Formula	Case	Method	Remark	E_vac − E_CBM [eV]
MgZnPI	sheet	TPSS	doubtful	2.2
In6Se5S	2D form	DFT (LDA)	-	4.6